Calculated properties

[LAK on r²SCAN geometries] Te-doped Si3Ge (P-4m2, 3.12% of Ge sites substituted, 3.8×10²⁰ cm⁻³), ordered alloy, periodic array of neutral dopants, at the undoped r2SCAN lattice, no spin-orbit coupling (remark: not checked against measurements): Fermi level above the conduction band edge (undoped host with as many electrons in rigid bands) = 0.365 eV, density of states at the Fermi level (undoped host with as many electrons in rigid bands) = 4.4e+21 per eV per cm³